Calculated properties

With PBEsol, we obtain for the (100) surface of Au3Ag2In2 [C2/m] (9.2 Å film) a mean NN distance of 2.734 Å, a slab thickness between the outermost nuclei of 7.486 Å and a minimum interatomic distance of 2.686 Å.
Calculations on a Ti₅Mo(001) slab [P-1, No. 2] (19.8 Å thin film) with r2SCAN yield a mean NN distance of 2.617 Å, a slab thickness between the outermost nuclei of 17.53 Å and a minimum interatomic distance of 2.534 Å.
With r2SCAN, we obtain for the (11-20) surface of LaZrNi2Ge2 [P-3m1] (4.2 Å film) a mean NN distance of 2.522 Å, a slab thickness between the outermost nuclei of 2.263 Å and a minimum interatomic distance of 2.421 Å.
With r2SCAN, we obtain for a La₅Cu₄Zn(101) slab [P4/mmm, No. 123] (10.6 Å thin film) a mean NN distance of 2.903 Å, a slab thickness between the outermost nuclei of 9.876 Å and a minimum interatomic distance of 2.561 Å.
Calculations on a MgZn2-type Mg₂Eu(10-10) slab (16.2 Å thin film) with PBEsol yield a mean NN distance of 3.227 Å, a slab thickness between the outermost nuclei of 14.42 Å and a minimum interatomic distance of 3.044 Å.
With r2SCAN, we obtain for a cubic double perovskite Ba₂YNbO₆(110) slab (8.9 Å thin film) a mean NN distance of 2.153 Å, a slab thickness between the outermost nuclei of 8.520 Å and a minimum interatomic distance of 1.837 Å.
With r2SCAN, we obtain for a Ru₂Co₃(100) slab [C2/m, No. 12] (10.9 Å thin film) a mean NN distance of 2.504 Å, a slab thickness between the outermost nuclei of 9.964 Å and a minimum interatomic distance of 2.486 Å.
Calculations on a LaCrS₃(001) slab [Pnma, No. 62] (19.4 Å thin film) with HSE06 yield a mean NN distance of 2.515 Å, a slab thickness between the outermost nuclei of 18.83 Å and a minimum interatomic distance of 2.379 Å.
With r2SCAN, we obtain for a Cr₂Al(10-10) slab [P-3m1, No. 164] (14.1 Å thin film) a mean NN distance of 2.350 Å and a slab thickness between the outermost nuclei of 12.45 Å.
With HSE06, we obtain for a Cu₂AlBSe₄(100) slab [I-4, No. 82] (10.8 Å thin film) a mean NN distance of 2.163 Å, a slab thickness between the outermost nuclei of 11.47 Å and a minimum interatomic distance of 1.869 Å.
With PBEsol, we obtain for a Zr₆VGa₂(10-10) slab [P-62m, No. 189] (6.5 Å thin film) a mean NN distance of 2.756 Å, a slab thickness between the outermost nuclei of 4.757 Å and a minimum interatomic distance of 2.663 Å.
With r2SCAN, we obtain for the (010) surface of Y2CoSi2 [C2/m] (6.1 Å film) a mean NN distance of 2.562 Å, a slab thickness between the outermost nuclei of 4.169 Å and a minimum interatomic distance of 2.290 Å.